Calculated properties

With hybrid DFT (HSE06), we obtain for SnPtSe4 [C2/m, #12] a calculated direct gap E_g,dir of 1.625 eV and a median ħω of optical transitions of 3.701 eV.
Calculations on Ti4CuTe8 [F-43m, #216] with mBEEF (remark: doubtful: it includes the strain energy of another functional's geometry) yield a ΔH_f of -0.67 eV atom⁻¹.